Within HSE06, Ga6 La1 Rh1 (P4/mmm) is found to have a formation energy of -0.7 eV atom⁻¹.

Al1 K1 S4 Zn2 (I-42m) was studied in PET-MAD-S 1.6 (machine-learned potential), where its formation energy equals -1.1 eV atom⁻¹.

Within LDA, ordered SiS0.5TeSe0.5 (Cm) is found to have a formation energy of -0.2 eV atom⁻¹.

ordered Cs0.5K0.5H (R3m) was studied in HSE06, where its formation energy equals -0.2 eV atom⁻¹.

Within r2SCAN+rVV10, ZnGa2S4 (C2/m) is found to have a formation energy of -0.9 eV atom⁻¹.

F2 O6 Se1 Te1 Tl2 (Pm) was studied in PBEsol, where its formation energy equals -1.1 eV atom⁻¹.

Within PBEsol+D3(BJ), As3 Cs1 Mg4 (P4/mmm) is found to have a formation energy of -0.7 eV atom⁻¹.

Within r²SCAN, ordered In0.2Ga0.6Al0.2As0.4Sb0.6 (Cm) is found to have a formation energy of -0.3 eV atom⁻¹.

In1 N3 Sc2 (P2_1/m) was studied in PBEsol, where its formation energy equals -1.3 eV atom⁻¹.

Within HSE06, AuAg3 (Pmm2) (remark: doubtful: it includes the strain energy of another functional's geometry) is found to have a formation energy of 0.0 eV atom⁻¹.

Within optB88-vdW, Ga2 Hf1 Sc1 Ta2 (Imma) (remark: doubtful: it includes the strain energy of another functional's geometry) is found to have a formation energy of -0.3 eV atom⁻¹.

Within r²SCAN, ZnB2O4 (zinc metaborate) (C2/c) is found to have a formation energy of -2.3 eV atom⁻¹.

Within TM, C1 Mo2 N2 Ti1 (Cm) is found to have a formation energy of -0.8 eV atom⁻¹.

Au1 Cl1 Cs2 (Fm-3m) was studied in LDA, where its formation energy equals -1.2 eV atom⁻¹.

B1 Ga1 P1 Sb1 (I2_12_12_1) was studied in r²SCAN, where its formation energy equals 0.0 eV atom⁻¹.

Within HSE06, Cu2InGaSe4 (I-42m) is found to have a formation energy of -0.6 eV atom⁻¹.

Within PBEsol, Cu3 Ni1 (P4/mmm) is found to have a formation energy of 0.0 eV atom⁻¹.

Within HSE06, ordered Rb0.5K0.5TlAu2Te2 (C2/m) (remark: doubtful: it includes the strain energy of another functional's geometry) is found to have a formation energy of -0.5 eV atom⁻¹.

Within r²SCAN, ZrTaMo2Ge2 (P4mm) is found to have a formation energy of -0.4 eV atom⁻¹.

Hf2InC (hafnium indium carbide) (R-3m) was studied in PBEsol, where its formation energy equals -0.8 eV atom⁻¹.

Within HSE06, CaMgFe4O6 (C2/m) is found to have a formation energy of -2.0 eV atom⁻¹.

Hf2 Mn6 Ta3 Zr1 (Cmmm) was studied in optB88-vdW (remark: doubtful: it includes the strain energy of another functional's geometry), where its formation energy equals -0.2 eV atom⁻¹.

Within LDA, In1 Pd9 Sn2 (P-3m1) (remark: doubtful: it includes the strain energy of another functional's geometry) is found to have a formation energy of -0.5 eV atom⁻¹.

C2 Ti2 V1 (R-3m) was studied in LDA, where its formation energy equals -0.7 eV atom⁻¹.